Simulation summary

Within DFT-LDA, (Mg, Hf)-codoped w-AlN with Mg on 16.7% and Hf on 16.7% of cation sites ((0001) growth plane, +2% biaxial strain, disorder represented by a single quasi-random Al32Mg8Hf8N48 supercell) (remark: not checked against measurements) is found to have a basal-plane static dielectric constant at fixed strain of 9.55 and an εzz (static, z ∥ c) at constant strain of 14.48.

Within GGA-PBEsol, (Zn, Ti)-codoped w-AlN with Zn on 16.7% and Ti on 16.7% of cation sites ((0001) growth plane, +2% biaxial strain, disorder represented by a single quasi-random Al32Zn8Ti8N48 supercell) (remark: not checked against measurements) is found to have a basal-plane static dielectric constant at fixed strain of 11.01 and an εzz (static, z ∥ c) at constant strain of 14.62.

Within GGA-PBEsol, wurtzite-type Al0.67Sc0.33N with boron substituted on 2.08% of the cation sites (stress-free, Al31Sc16BN48 SQS supercell, one configuration) is found to have a basal-plane static dielectric constant at fixed strain of 10.13 and an εzz (static, z ∥ c) at constant strain of 14.80.

(Mg, Zr)-codoped w-AlN with Mg on 16.7% and Zr on 16.7% of cation sites ((0001) growth plane, +2% biaxial strain, disorder represented by a single quasi-random Al32Mg8Zr8N48 supercell) was studied in GGA-PBEsol (remark: not checked against measurements), where its basal-plane static dielectric constant at fixed strain equals 10.31 and its εzz (static, z ∥ c) at constant strain equals 15.61.

wurtzite-type ZnO with beryllium substituted on 25% of the cation sites ((0001) growth plane, -2% biaxial strain, disorder represented by a single quasi-random Zn36Be12O48 supercell) was studied in r2SCAN+rVV10 (remark: not checked against measurements), where its basal-plane static dielectric constant at fixed strain equals 8.14 and its εzz (static, z ∥ c) at constant strain equals 9.78.

wurtzite-type GaN with indium substituted on 33.3% of the cation sites ((0001) growth plane, -1% biaxial strain, disorder represented by a single quasi-random Ga32In16N48 supercell) was studied in DFT-LDA (remark: not checked against measurements), where its basal-plane static dielectric constant at fixed strain equals 10.72 and its εzz (static, z ∥ c) at constant strain equals 11.96.

Within HSE, wurtzite GaN with Zn on 25% of the cation sites and Si on 25% of the cation sites (stress-free, one quasi-random Ga24Zn12Si12N48 cell) (remark: not checked against measurements) is found to have a basal-plane static dielectric constant at fixed strain of 9.82 and an εzz (static, z ∥ c) at constant strain of 10.52.

Hf/C co-substituted wurtzite AlN (8.33% of cation sites Hf, 8.33% of anion sites C) (stress-free, Al44Hf4C4N44 SQS supercell, one configuration) was studied in r2SCAN+rVV10, where its basal-plane static dielectric constant at fixed strain equals 8.61 and its εzz (static, z ∥ c) at constant strain equals 13.18.

Within HSE, (Zn, W)-codoped w-AlN with Zn on 12.5% and W on 4.17% of cation sites (stress-free, Al40Zn6W2N48 SQS supercell, one configuration) is found to have a basal-plane static dielectric constant at fixed strain of 8.83 and an εzz (static, z ∥ c) at constant strain of 11.01.

wurtzite-type ZnO with cadmium substituted on 25% of the cation sites ((0001) growth plane, +3% biaxial strain, disorder represented by a single quasi-random Zn36Cd12O48 supercell) was studied in r²SCAN (remark: not checked against measurements), where its basal-plane static dielectric constant at fixed strain equals 10.32 and its εzz (static, z ∥ c) at constant strain equals 11.75.

Within DFT-LDA, (Zn, Ta)-codoped w-AlN with Zn on 25% and Ta on 12.5% of cation sites (stress-free, Al30Zn12Ta6N48 SQS supercell, one configuration) is found to have a basal-plane static dielectric constant at fixed strain of 10.04 and an εzz (static, z ∥ c) at constant strain of 13.01.

Within DFT-LDA, wurtzite Zn0.67Mg0.33O with Y on 8.33% of the cation sites and compensating vacancies on 4.17% of the cation sites (stress-free, one quasi-random Zn26Mg16Y4O48 cell) (remark: not checked against measurements) is found to have a basal-plane static dielectric constant at fixed strain of 8.69 and an εzz (static, z ∥ c) at constant strain of 10.62.

Within DFT-LDA, (Be, Hf)-codoped w-AlN with Be on 8.33% and Hf on 8.33% of cation sites (stress-free, Al40Be4Hf4N48 SQS supercell, one configuration) is found to have a basal-plane static dielectric constant at fixed strain of 9.01 and an εzz (static, z ∥ c) at constant strain of 12.80.

Within GGA-PBEsol, wurtzite-type Al0.75Sc0.25N with gallium substituted on 16.7% of the cation sites ((0001) growth plane, +3% biaxial strain, disorder represented by a single quasi-random Al28Sc12Ga8N48 supercell) (remark: not checked against measurements) is found to have a basal-plane static dielectric constant at fixed strain of 10.49 and an εzz (static, z ∥ c) at constant strain of 15.25.

wurtzite-type GaN with gadolinium substituted on 50% of the cation sites (stress-free, Ga24Gd24N48 SQS supercell, one configuration) was studied in r2SCAN+rVV10 (remark: not checked against measurements), where its basal-plane static dielectric constant at fixed strain equals 14.12 and its εzz (static, z ∥ c) at constant strain equals 17.38.

Within r²SCAN, (Mg, Mo)-codoped w-AlN with Mg on 12.5% and Mo on 4.17% of cation sites (stress-free, Al40Mg6Mo2N48 SQS supercell, one configuration) is found to have a basal-plane static dielectric constant at fixed strain of 8.84 and an εzz (static, z ∥ c) at constant strain of 11.33.

Within DFT-LDA, Mg-doped wurtzite AlN with 12.5% cation substitution and compensating N vacancies on 4.17% of N sites (stress-free, Al42Mg6N46 SQS supercell, one configuration) is found to have a basal-plane static dielectric constant at fixed strain of 8.51 and an εzz (static, z ∥ c) at constant strain of 10.28.

Within GGA-PBEsol, wurtzite AlN with Ca on 8.33% of the cation sites and Zr on 8.33% of the cation sites ((0001) film at -3% biaxial strain, one quasi-random Al40Ca4Zr4N48 cell) (remark: not checked against measurements) is found to have a basal-plane static dielectric constant at fixed strain of 9.35 and an εzz (static, z ∥ c) at constant strain of 11.32.

Within GGA-PBEsol, wurtzite AlN with Mg on 16.7% of the cation sites and Ti on 16.7% of the cation sites ((0001) film at +2% biaxial strain, one quasi-random Al32Mg8Ti8N48 cell) (remark: not checked against measurements) is found to have a basal-plane static dielectric constant at fixed strain of 10.31 and an εzz (static, z ∥ c) at constant strain of 14.00.

Within GGA-PBEsol, wurtzite-type Al0.75Sc0.25N with lanthanum substituted on 16.7% of the cation sites ((0001) growth plane, +3% biaxial strain, disorder represented by a single quasi-random Al28Sc12La8N48 supercell) (remark: not checked against measurements) is found to have a basal-plane static dielectric constant at fixed strain of 14.06 and an εzz (static, z ∥ c) at constant strain of 19.05.

(Li, In)-codoped w-ZnO with Li on 4.17% and In on 4.17% of cation sites (stress-free, Zn44Li2In2O48 SQS supercell, one configuration) was studied in GGA-PBEsol (remark: not checked against measurements), where its basal-plane static dielectric constant at fixed strain equals 10.16 and its εzz (static, z ∥ c) at constant strain equals 11.12.

(Zn, Si)-codoped w-AlN with Zn on 8.33% and Si on 8.33% of cation sites ((0001) growth plane, -1% biaxial strain, disorder represented by a single quasi-random Al40Zn4Si4N48 supercell) was studied in r2SCAN+rVV10 (remark: not checked against measurements), where its basal-plane static dielectric constant at fixed strain equals 7.96 and its εzz (static, z ∥ c) at constant strain equals 9.36.

Within r2SCAN+rVV10, (Li, B)-codoped w-ZnO with Li on 16.7% and B on 16.7% of cation sites (stress-free, Zn32Li8B8O48 SQS supercell, one configuration) (remark: not checked against measurements) is found to have a basal-plane static dielectric constant at fixed strain of 9.16 and an εzz (static, z ∥ c) at constant strain of 9.79.

Within GGA-PBEsol, (Li, P)-codoped w-AlN with Li on 12.5% and P on 12.5% of cation sites (stress-free, Al36Li6P6N48 SQS supercell, one configuration) is found to have a basal-plane static dielectric constant at fixed strain of 10.10 and an εzz (static, z ∥ c) at constant strain of 12.07.